Compound, Space group, Case, Functional, Remark, Result
La2PdSi (lanthanum palladium silicide), Amm2, -, N12, -, formation energy -0.8 eV per atom
Ca2MnTeO6, Fm-3m, -, PBEsol, not the ground state, formation energy -2.0 eV per atom
BaPdAs (barium palladium arsenide), P-6m2, -, r²SCAN, -, "resistivity times mean free path, ρλ (in the basal plane) 12.87 10⁻¹⁶ Ω m²; resistivity times mean free path, ρλ (along c) 103.8 10⁻¹⁶ Ω m²"
CsKSe6At2, R3, -, PET-MAD-S 1.6 (machine-learned potential), -, formation energy -0.4 eV per atom
EuZn2GaSi (europium zinc gallium silicide), I4mm, -, TM, -, density of states within about 0.2 eV of the Fermi level 0.982 states/eV per atom; spin polarisation near the Fermi level 79.59 %; largest spin moment on one atom 6.393 μB
AuCu2In intermetallic, P4/mmm, -, PBEsol, -, volume 15 Å³ per atom
SrCa2Zn2 intermetallic, Cmmm, -, HISS, -, theoretical band gap 0.0 eV
ordered In0.8Ga0.2P0.4Sb0.6, R3m, biaxially strained by +1% in the (0001) plane, HSE06, -, volume 30 Å³ per atom